DFT results

## monoclinic HfO$_{2}$ in #14, scandium-on-hafnium substitution, net spin 1 μB at charge 0 and 0 μB at charge -1
HISS results
remark: the same atoms are lower as another defect; this method missed its lab check
(-/0) acceptor level above the valence band: 1.11 eV
(-/0) acceptor level below the conduction band: 5.46 eV

## monoclinic WO$_{3}$ in #14, arsenic-on-tungsten substitution
HSE06 hybrid DFT results
remark: the carriers may be the host's own; a charge may not be stable; the host's gap is unsure; not checked against measurements
(2+/3+) triple donor level above the valence band: 0.96 eV
(2+/3+) triple donor level below the conduction band: 2.15 eV

## 3C-SiC, lithium-on-carbon substitution
DD-RSH-CAM results
remark: a charge may not be stable
(-/0) acceptor level above the valence band: 2.42 eV
(-/0) acceptor level below the conduction band: 0.02 eV

## substitutional C on the Se site in freestanding GaSe monolayer
r2SCAN+rVV10 results
remark: such values missed their lab check
(+/2+) double donor level above the valence band: -0.73 eV
(+/2+) double donor level below the conduction band: 3.32 eV
charge-state transition energy E(+2/+1) on the absolute vacuum scale: -6.82 eV
(0/+) donor level above the valence band: -0.15 eV
(0/+) donor level below the conduction band: 2.74 eV
charge-state transition energy E(+1/0) on the absolute vacuum scale: -6.23 eV

## Mn_W in free-standing monolayer 2H-WSe$_{2}$
r2SCAN+rVV10+SOC results
remark: such values missed their lab check
(0/+) donor level above the valence band: 0.12 eV
(0/+) donor level below the conduction band: 1.30 eV
charge-state transition energy E(+1/0) on the absolute vacuum scale: -4.97 eV
(-/0) acceptor level above the valence band: 0.98 eV
(-/0) acceptor level below the conduction band: 0.43 eV
charge-state transition energy E(0/-1) on the absolute vacuum scale: -4.11 eV

## ferroelectric LiTaO3 in R3c, interstitial Ti
r2SCAN with HSE06 band edges results
remark: a lower state may be missing; the guest may have taken a host atom's site; less sure for a partly filled d or f shell; the host's gap is unsure
(3+/4+) transition level above the valence band: 3.89 eV
(3+/4+) transition level below the conduction band: 1.54 eV
(0/+) donor level above the valence band: 4.99 eV
(0/+) donor level below the conduction band: 0.45 eV

## an extra Mg atom in amorphous MgAl2O4, mean over cells' lowest sites
PBEsol on r2SCAN geometries results
remark: not checked against measurements; a learned potential made the glass; charge or spin leaves the guest in some cells; a charge between them is left out, as it didn't stay on the guest
(0/2+) transition level above the valence band: 3.10 eV

## wurtzite ZnO, silicon-on-oxygen substitution
DD-RSH-CAM results
remark: the host's gap may be too wide
(2+/4+) transition level above the valence band: 2.87 eV
(2+/4+) transition level below the conduction band: 1.07 eV

## rhombohedral YOF in R-3m, interstitial B
G0W0@r2SCAN + r2SCAN relaxation energies results
remark: a lower state may be missing; an unsure finite-size correction; the host's gap may be too narrow; not converged with the cell's size; not checked against measurements
(+/3+) transition level above the valence band: 4.81 eV

## interstitial Zn solute atom in hydrogen-containing amorphous silicon nitride (SiN:H, 20% H), mean over cells' lowest sites
PBEsol on r2SCAN geometries results
remark: not checked against measurements; the glass is a bond-switching model; the guest binds to a flaw of the glass in some cells
(0/2+) transition level above the valence band: 1.31 eV

## Ge_S in free-standing monolayer 2H-MoS$_{2}$
HSE06 hybrid DFT results
remark: such values missed their lab check
(2-/-) double acceptor level above the valence band: 2.32 eV
(2-/-) double acceptor level below the conduction band: -0.10 eV
charge-state transition energy E(-1/-2) on the absolute vacuum scale: -4.05 eV

## substitutional Cl on the O site in freestanding BiOCl monolayer
HSE06 hybrid DFT results
remark: the same atoms are lower as another defect; such values missed their lab check
(0/+) donor level above the valence band: 3.05 eV
(0/+) donor level below the conduction band: 0.72 eV
charge-state transition energy E(+1/0) on the absolute vacuum scale: -5.13 eV
(-/0) acceptor level above the valence band: 3.60 eV
(-/0) acceptor level below the conduction band: 0.17 eV
charge-state transition energy E(0/-1) on the absolute vacuum scale: -4.58 eV